Within HSE06, Pt at an interstitial site (Ptᵢ) in α-quartz SiO₂ in P3₂21, No. 154 (charge -1, spin 1/2, about C1 symmetry, nucleus: O with 2 Si at 1.60 to 1.63 Å, 3.17 Å from the atom with the most spin) (remark: this charge is never the stable one) is found to have an isotropic ¹⁷O hyperfine coupling a of -13.6 MHz, an axial ¹⁷O hyperfine coupling b (A∥ = a + 2b) of -2.15 MHz, a quadrupole coupling eQVzz/h of ¹⁷O of -5.60 MHz, a field-gradient asymmetry η of 0.21, a net spin on the atom (in its Voronoi cell) of 0.020 electrons and a net s spin on the atom (in its PAW sphere) of 0.002 electrons.
Substitutional Fe on the Hf site (Fe_Hf) in m-HfO₂ (charge +1, spin 5/2, about C1 symmetry, nucleus: O with 1 Fe at 2.05 Å and 3 Hf at 2.10 to 2.22 Å, 2.05 Å from the atom with the most spin) was studied in DD-PBE0 on HSE06 geometries, where its isotropic ¹⁷O hyperfine coupling a equals -13.5 MHz, its axial ¹⁷O hyperfine coupling b (A∥ = a + 2b) equals -3.56 MHz, its quadrupole coupling eQVzz/h of ¹⁷O equals -1.84 MHz and its net spin on the atom (in its Voronoi cell) equals 0.122 electrons.